formula; space group; method; remark; ΔH_mix relative to Bi2AsS2 (C2/m) and Bi2AsSe2 (C2/m) [meV per atom]
AsBi2SSe; C2/m; PBEsol+SOC; doubtful: it includes the strain energy of another functional's geometry; 0.208